According to DD-RSH-CAM, a Hf-on-Al substitution in Al2SbAs (space group P-4m2, No. 115) (ordered alloy) has a r_min(Hf–As), charge state q = +1 of 2.61 Å, a distance of the Hf atom from the lattice site, charge +1 of 0.13 Å, a r_min(Hf–As), charge state q = 0 of 2.61 Å and a distance of the Hf atom from the lattice site, charge 0 of 0.32 Å.